| Formula | Symmetry | Functional | Result |
|---|---|---|---|
| La2AgCuO2Te2 | P-4m2 | DFT-r2SCAN | in-plane (ab) electron effective mass 1.7 m_0; me* along c 0.87 m_0 |
| Pb2(PO4)I | P21/c | DFT-r2SCAN | conduction-band effective mass along b 0.37 m_0; me* (4° from a*) 0.52 m_0; effective electron mass at 4° to the c direction 1.3 m_0 |
| calcium peroxide | Pna21 | DFT-r2SCAN | me* along c 1.1 m_0; effective electron mass in the a direction 5.6 m_0; conduction-band effective mass along b 7.7 m_0 |
| AuNpCl6 | P-1 | r²SCAN+rVV10 | effective electron mass at 15° to the a direction 26 m_0 |
| C15H14FNO2 | C2 | r²SCAN+rVV10 | electron effective mass at 6° from the normal to the ab plane 3.2 m_0; conduction-band effective mass along b 3.7 m_0; effective electron mass at 6° to the a direction 8.9 m_0 |
| KLaVS4 | P-1 | r²SCAN+rVV10 | effective mass mn* for electrons 20° away from [110] 2.4 m_0; effective mass mn* for electrons 24° away from [1−10] 3.9 m_0; electron effective mass at 13° from the normal to the ab plane 9.7 m_0 |
| Ca3Sm2PuN6 | C2/m | DFT-r2SCAN | conduction-band effective mass along b 4.4 m_0; effective mass mn* for electrons 7° away from [10−1] 6.1 m_0; effective mass mn* for electrons 7° away from [101] 14 m_0 |
| Na3ScCr2O6 | C2/m | r²SCAN+U | me* (5° from a*) 3.4 m_0; conduction-band effective mass along b 4.6 m_0; effective electron mass at 5° to the c direction 7.7 m_0 |
| KMgRhCl6 | P312 | r²SCAN+rVV10 | in-plane (ab) electron effective mass 8.1 m_0; me* along c 4.9 m_0 |
| C11H11BrO2 | P-1 | r²SCAN+rVV10 | effective mass mn* for electrons 6° away from [1−11] 4.7 m_0; effective electron mass at 24° to the a direction 22 m_0 |
| CaGe(BO3)2 | R-3 | DFT-r2SCAN | in-plane (ab) electron effective mass 1.0 m_0; me* along c 3.9 m_0 |
| Mg14FeVO16 | Pmmm | r²SCAN+U | conduction-band effective mass along b 3.8 m_0; effective electron mass in the a direction 18 m_0; me* along c 18 m_0 |